Task: estimate the r2SCAN result for SnInV<sub>4</sub>Ta<sub>2</sub>(112) (P4/mmm).
Answer: surface energy per unit area 1.83 J/m²

Task: estimate the r2SCAN+U result for the (01-12) surface of Mo2O3 (R-3c).
Answer: surface energy per unit area 1.54 J/m²

Task: estimate the r2SCAN result for tricobalt boride(023) (Cmcm).
Answer: surface energy per unit area 2.62 J/m²

Task: estimate the r2SCAN+rVV10 result for Sn<sub>5</sub>In<sub>3</sub>Na<sub>3</sub>(210) (P-43m) (remark: perhaps lowered by a distortion).
Answer: surface energy per unit area 0.61 J/m²

Q: What does r2SCAN give for Li<sub>15</sub>Mn<sub>4</sub>O<sub>13</sub>P<sub>7</sub>(103) (P-42m) (remark: perhaps lowered by a distortion)?
A: The surface energy per unit area is 0.75 J/m².

Q: What does r2SCAN give for V<sub>3</sub>TaBa<sub>4</sub>O<sub>12</sub>(112) (Immm)?
A: The surface energy per unit area is 0.91 J/m².

Q: What does r2SCAN give for Tc<sub>3</sub>MnO<sub>8</sub>(20-1) (C2/m)?
A: The surface energy per unit area is 0.99 J/m².

Q: What does r2SCAN give for Pd<sub>17</sub>La<sub>2</sub>(12-32) (R-3m)?
A: The surface energy per unit area is 1.52 J/m².

Q: What does r2SCAN give for ZnPdMn(101) (P4/mmm)?
A: The surface energy per unit area is 1.57 J/m².

Task: estimate the r2SCAN result for the (02-21) surface of CeY2Fe9 (R-3m).
Answer: surface energy per unit area 1.62 J/m²

Q: What does r2SCAN give for rubidium auride(10-13) (P6<sub>3</sub>/mmc)?
A: The surface energy per unit area is 0.22 J/m².

Q: What does r2SCAN give for FeMn(11-20) (R-3m)?
A: The surface energy per unit area is 1.95 J/m².

Q: What does r2SCAN give for CoLu(101) (I4<sub>1</sub>/amd)?
A: The surface energy per unit area is 1.63 J/m².

Task: estimate the r2SCAN result for Ti<sub>3</sub>BO(101) (Pnma).
Answer: surface energy per unit area 2.47 J/m²

Q: What does r2SCAN give for AlIr<sub>4</sub>Fe<sub>2</sub>Mg(113) (P4/mmm)?
A: The surface energy per unit area is 2.59 J/m².

Task: estimate the r2SCAN+rVV10 result for Tc<sub>2</sub>OBr<sub>2</sub>Cl<sub>4</sub>(001) (C2/m) (remark: perhaps lowered by a distortion).
Answer: surface energy per unit area 0.14 J/m²